First-principles data

gaseous Te(SiMe3)2, name: bis(trimethylsilyl)tellurium; G0W0@ωB97X-D3(BJ)//ωB97X-D3(BJ) (remark: not checked against measurements); binding energy of occupied level 8 (counted from the highest, with levels of like energy grouped): 14.3 eV; binding energy of occupied level 9 (counted from the highest, with levels of like energy grouped): 14.7 eV; binding energy of occupied level 10 (counted from the highest, with levels of like energy grouped): 15.1 eV; binding energy of occupied level 11 (counted from the highest, with levels of like energy grouped): 15.7 eV; binding energy of occupied level 12 (counted from the highest, with levels of like energy grouped): 18.7 eV; binding energy of occupied level 13 (counted from the highest, with levels of like energy grouped): 22.1 eV
gaseous InMe2Cl, name: chlorodimethylindium; G0W0@ωB97X-D3(BJ)//ωB97X-D3(BJ) (remark: not checked against measurements); binding energy of occupied level 8 (counted from the highest, with levels of like energy grouped): 23.4 eV; binding energy of occupied level 9 (counted from the highest, with levels of like energy grouped): 24.8 eV; binding energy of occupied level 10 (counted from the highest, with levels of like energy grouped): 24.9 eV
gaseous InOF, name: fluorooxoindium; G0W0@ωB97X-D3(BJ)//ωB97X-D3(BJ) (remark: not checked against measurements); binding energy of occupied level 8 (counted from the highest, with levels of like energy grouped): 36.1 eV
gaseous SnClI, name: chloroiodotin; G0W0@ωB97X-D3(BJ)//ωB97X-D3(BJ) (remark: not checked against measurements); binding energy of occupied level 8 (counted from the highest, with levels of like energy grouped): 24.5 eV